DFT-r2SCAN run on hexagonal hafnium gold zinc carbide (Hf4AuZnC2) in P-6m2, no. 187, neutral hafnium vacancy (site 1 of 2), supercell of 32 atoms finished: mean outward shift of the defect site's first shell of neighbours = 0.119 Å, largest shift of a host atom = 0.312 Å
rVV10 run on Hf2VS4Te2 in C2/m, sheet, 2 layers finished: cleavage energy = 0.34 J/m2
DFT-PBEsol run on monoclinic chromium tungsten nitride (CrWN2) in Cm, no. 8, nitrogen-site hydrogen (site 2 of 2), 1 of 16 replaced finished: lattice constant a = 4.906 Å, lattice constant b = 2.867 Å, lattice constant c = 5.455 Å, mean distance from the doped site to its 6 nearest neighbours = 2.020 Å, change in volume per atom = -1.464 %
DFT-PBEsol run on orthorhombic vanadium(III) oxyfluoride (VOF) in Pnma, no. 62, (100) surface, t_film = 10.5 Å finished: net moment = 0.67 μB/atom
DFT-r2SCAN run on tetragonal manganese aluminum silicide (MnAlSi) in P4/nmm, no. 129 finished: net moment = 0.63 μB/atom
r2SCAN+SOC run on rhombohedral Mg-Rh-Au-Ag compound Mg4RhAu2Ag(11-20) slab in R-3m, no. 166, t_film = 11.3 Å finished: density of states within about 0.2 eV of the Fermi level = 0.365 states/eV per atom
DFT-r2SCAN run on tetragonal lithium cadmium gallium selenide (LiCd2GaSe4) in I-4, no. 82, lithium-site sodium, 1 of 4 replaced finished: substitution energy = 0.52 eV
SOGGA run on monoclinic Co-Ag-Al compound Co3Ag2Al(100) slab in C2/m, no. 12, t_film = 12.2 Å finished: work function = 4.27 eV